Compound  System  Method  Remark  Result
a regular O atom near the interface of amorphous Al2O3 on amorphous In3GaZn2O8  3.2 Å into the amorphous Al2O3 from interface 2, total charge +1, reaction: O-H → H on another O, sought towards the channel's middle  DFT-HSE06  one path at one site in one model; the bonds that change differ from those named; the products have a lower arrangement; not checked against measurements  reverse energy barrier 0.94 eV; energy difference between final and initial states, E_f − Ei 0.12 eV
alpha-cristobalite SiO₂ (101) surface, single silanol coverage 4.9 /nm²  reaction O-SiMe3* + SiH2Cl2 → O-SiH2Cl* + SiMe3Cl (inhibitor's displacement; following O-H* + SiMe3(NMe2) → O-SiMe3* + HNMe2; the grafted Si is bonded to one O of the surface), 1.63 nm² cell  ωB97M-V//r²SCAN+rVV10  not checked against measurements; other bonds change too  activation energy of the reverse reaction starting from the adsorbed products 2.12 eV
As dangling bond (backed by two Ga and one As) near the interface of Al2O3 on As-terminated GaAs(001)  1.6 Å into the GaAs from interface 2, the lower As-terminated (001) face of GaAs against Al2O3, total charge 0, reaction: As• + H2 → As-H + H  DFT-r2SCAN  one path at one site in one model; the bonds that change differ from those named; the released atom ends up bonded, not free; not checked against measurements  reverse energy barrier 0.24 eV
β-Si₃N₄(0001) bearing 6.0 NH₂ groups and 6.0 NH groups per nm²  reaction N-SiH2Cl* + N2H4 → N-SiH2(NHNH2)* + HCl (co-reactant's ligand exchange; following N-H* + SiH2Cl2 → N-SiH2Cl* + HCl; the grafted Si is bonded to one NH of the surface), 1.50 nm² cell  RPBE//r²SCAN+rVV10  r2SCAN+rVV10 missed its lab check on barriers; other bonds change too  activation energy of the reverse reaction starting from the adsorbed products 0.60 eV; overall reaction barrier, maximum energy rise from any state to a subsequent state, including product desorption 0.72 eV
V_O defect in the interface region of a-Al₂O₃ on a-InGaZn₄O₇  1.4 Å into the amorphous InGaZn4O7 from interface 2, total charge 0, reaction: the O vacancy + H2 → 2 H on its cations  RPBE  one path at one site in one model; not checked against measurements  reverse energy barrier 1.15 eV
fluorinated monoclinic HfO2(-111), with 18.3 F per nm²  etch step *HfF5 + *O + HF(g) + HF(g) → *HfF5-F + *O-H + HF(g) (HF splitting its H-F bond over HfF5 and O, with a second HF as the proton's relay), 1.31 nm² cell  RPBE//r²SCAN+rVV10  not checked against measurements; other bonds change too; the barrier may be largely the molecule's release from another site; the product isn't quite the equation's; the surface is metastable, as it has a lower form  energy barrier of the back reaction from an intermediate 0.17 eV
dimerized Ge(100)-(2×1) with one terminal Ge-H bond per dimer atom  etch step (*Ge)GeF3 + HCl(g) → *GeH + GeClF3(g) (HCl breaking the last Ge-Ge back bond; once the site has reacted with 2 HF), 1.28 nm² cell  RPBE//r²SCAN+rVV10  r2SCAN+rVV10 missed its lab check on barriers; may include the relief of strain in an etched pit; other bonds change too  activation barrier in the backward direction from an intermediate 0.56 eV
O vacancy near the interface of HfO₂ on SiO₂ on Si(001)  0.3 Å into the Si from interface 1, the upper (001) face of Si against SiO2, total charge +1, reaction: Si-H-Si → Si-Si + H on a nearby anion  DFT-HSE06  one path at one site in one model; the products have a lower arrangement; not checked against measurements  reverse energy barrier 1.45 eV; energy difference between final and initial states, E_f − Ei 0.72 eV
zinc-blende ZnS(110), with one H2S for each top Zn, a third of them split into SH and H  etch step *Zn + *SH + HBr(g) → *Zn-Br + H2S(g) (HBr turning SH into H2S), 1.22 nm² cell  HSE06-D3(BJ)//r²SCAN+rVV10  not checked against measurements; a barrierless path may exist; the product is barely a minimum; the reference surface relaxed to a lower form; the saddle covers only part of the step  Ea,rev (from the adsorbed products) 0.00 eV
near-interface dangling-bond defect on a Si atom bonded to three O atoms, in SiO₂ on the polar (0001)/(000-1) surfaces of 4H-SiC  4.6 Å into the amorphous SiO2 from interface 1, the Si face, (0001), of 4H-SiC against SiO2, total charge 0, reaction: Si-Cl + H2O → Si-OH + HCl  DFT-HSE06  one path at one site in one model; the bonds that change differ from those named; an end point may not be fully relaxed; the path dips below its end; the products have a lower arrangement; not checked against measurements  reverse energy barrier 1.24 eV; energy difference between final and initial states, E_f − Ei 0.09 eV
AlOF (amorphous)  ligand transfer F* + Hacac → acac* + HF, which hands acac to a top Al atom (originally bonded to 4 F and 2 O), 1.39 nm² cell  RPBE//r²SCAN+rVV10  r2SCAN+rVV10 missed its lab check on barriers; a higher saddle may lie on the way; a lower path may exist; one site of one small amorphous model; other bonds change too; the barrier may be largely the molecule's release from another site; the starting site has a lower form  Ea,rev (from the adsorbed products) 0.16 eV
(111) surface of platinum carrying 0.9 O per nm² on the terrace  etch step *Pt + *O → PtO(g) (the Pt is an adatom, and takes O from the terrace), 1.07 nm² cell  rev-vdW-DF2//r²SCAN+rVV10  not checked against measurements; its electronic state is in doubt; the product is barely a minimum  Ea,rev (from the adsorbed products) 0.05 eV